Calculated properties

crystal & symmetry & case & theory & result \\
\hline
YB6 & Pm-3m, No. 221 & +0.75% biaxial strain in the (111) plane & r2SCAN & volume 10 Å³ per atom \\
GeSi2C3 & P3m1, No. 156 & - & HSE06@PBE & computed smallest direct gap 3.521 eV \\